{"compound": "interface of Ge0.875Si0.125 with Si grown on Si0.75Ge0.25(110)", "method": "HSE06 + SOC", "CBM of the second layer relative to the first layer [eV]": -0.317, "VBM of the first layer relative to the second layer [eV]": 0.821, "computed Eg(first layer) [eV]": 0.549, "computed Eg(second layer) [eV]": 1.05}
{"compound": "interface of Cd0.5625Zn0.4375Se with ZnTe0.75Se0.25 grown on InP(001)", "method": "HSE06 + SOC", "CBM of the second layer relative to the first layer [eV]": 0.956, "VBM of the first layer relative to the second layer [eV]": -0.777, "computed Eg(first layer) [eV]": 1.68, "computed Eg(second layer) [eV]": 1.86}
{"compound": "4H-SiC covered by La0.6Al0.4O0.91N0.39", "method": "r2SCAN with hybrid band edges", "remark": "a learned potential made the glass; this method failed a lab check: barrier for electrons", "conduction band offset (insulator relative to the semiconductor) [eV]": 0.247}
{"compound": "Zn8TeSe2S5", "space_group": "I-4", "method": "DFT (r2SCAN)", "energy relative to the most stable decomposition products [meV per atom]": 25}
{"compound": "GaN covered by BaO", "method": "dielectric-dependent PBE0", "remark": "a learned potential made the glass", "computed gate dielectric bandgap [eV]": 3.70}
{"compound": "1L-MoS2/1L-MoTeSe", "method": "r2SCAN+rVV10 with HSE06 band edges", "remark": "this method failed a lab check: barrier for holes", "VBM of the bottom layer relative to the top layer [eV]": 0.459}
{"compound": "Mg2Zn3Si2O10", "space_group": "C2221", "method": "DFT (r2SCAN)", "volume [Å^3/atom]": 12.4}
{"compound": "Pmc21 InGaN2(110) [wurtzite (10-10)] on P63/mmc YCuO2(10-10)", "method": "r2SCAN+rVV10 with HSE06 band edges", "VBM of the film relative to the substrate [eV]": -0.236, "CBM of the film relative to the substrate [eV]": -2.57}